DFT results

[r2SCAN+SOC] monoclinic CsRbPdSe2 [C2/m]: calculated band gap E_g = 1.1 eV
[hybrid DFT (HSE06)] CsSrF3 [Pm-3m], O substituting for F, 1 in 21: calculated largest gap near E_F = 3.638 eV, calculated HOMO-LUMO gap = 3.638 eV, M_tot per cell = 1 μB, highest spin magnetic moment among all atomic sites = 0.927 μB